## amorphous SiO2 with 4.1 OH per nm², C atom (in C6H20AlN3; bonded to 3 H and N; C-N 1.49 Å; one of 4 alike) of reacted Al(NMe2)3 (turned into C6H20AlN3 (with H2 from the slab, on O)), coverage 0.69 per nm²
r2SCAN ΔSCF on r2SCAN+rVV10 geometries results
remark: its lab check passed, but had no case like this; one small patch, and a learned potential made the glass; the surface is metastable, as it has a lower form; other products may be lower
core-level C 1s binding energy (from the vacuum level of the adsorbate-free surface, calibrated to one measured line): 291.87 eV